First-principles data

At the r2SCAN + spin-orbit coupling level, electron transport in MgZrN₂ (space group I4₁/amd) (remark: The undoped crystal's own electrons and holes change the coefficient by 10 μV/K or more up to 10¹⁸ per cm³ at 900 K, and the second set's often at heavier doping and lower temperature too. Those values hang on the gap, and on giving electrons and holes the same relaxation time. r2SCAN usually makes a gap too narrow. HSE06 gives these bands a gap of 1.57 eV) shows a thermopower S with 1e+18 carriers/cm³ at 900 K of -504 μV K⁻¹, a thermopower S with 1e+19 carriers/cm³ at 900 K of -321 μV K⁻¹ and a thermopower S with 1e+20 carriers/cm³ at 900 K of -144 μV K⁻¹.